Simulation summary

With DFT (r2SCAN), we obtain for a (11-20)-oriented rhombohedral SrCaNCl surface (R3m, No. 160) (slab thickness = 7.5 Å) a surface formation energy of 0.87 J m⁻². With DFT (r2SCAN), we obtain for tetragonal LaIrCoSi$_2$ (I-4m2, No. 119) an a of 4.034 Å and a c-axis length of 10.40 Å. With DFT-PBEsol, we obtain for a (010)-oriented monoclinic InAl$_2$P$_2$As surface (Cm, No. 8) (slab thickness = 6.0 Å) an electron affinity of 4.98 eV. Calculations on Cd incorporated on the Al sublattice (site 2 of 4) in trigonal ScIn$_3$Al$_4$N$_8$ (P3m1, No. 156) (doped with 8.33% cadmium) with hybrid DFT (HSE06) (remark: doubtful) yield a total spin moment per cell of 0.215 μB and a maximum atom-resolved spin moment of 0.117 μB. With r2SCAN+D3(BJ)-ATM+SOC, we obtain for a (10-10)-oriented hexagonal La$_3$AuGa$_3$Ge$_2$ surface (P-62m, No. 189) (slab thickness = 12.6 Å) a work function φ of 2.56 eV. With LMBJ, we obtain for orthorhombic ordered Mg$_{0.5}$Hg$_{0.5}$Se (Pmn2$_1$, No. 31) a theoretical energy band gap of 1.40 eV. With DFT-PBEsol, we obtain for tetragonal CsRbK$_2$Ca$_4$Sb$_4$ (I4mm, No. 107) an alloy formation enthalpy from the P4mm parent compounds RbKCa$_2$Sb$_2$ and CsKCa$_2$Sb$_2$ of 0.264 meV/atom. With PET-OMat-S (machine-learned potential), we obtain for Sb incorporated on the Se sublattice (6-fold site) in orthorhombic CsCuZrSe$_3$ (Cmcm, No. 63) (1/18 substitution) a ΔE$_{sub}$ of 2.36 eV. Calculations on the cubic Rb₂NaRhF₆(110) surface (Fm3̄m) (9.0 Å film) with HISS yield an ionization potential of 7.60 eV. With DFT-PBEsol, we obtain for monoclinic InGaS$_3$ (Cc, No. 9) a median photon energy hν for optical transitions of 5.453 eV. With SevenNet-l3i5 (machine-learned potential), we obtain for tetragonal Ti$_4$NbGa$_3$ (I4/mcm, No. 140) a compression modulus of 112 GPa. With optB86b-vdW, we obtain for a neutral Fe vacancy in Ti4FeZn (P4/mmm) (24-atom cell) a N(E) within ~0.4 eV of E$_F$ of 0.905 states/eV per atom.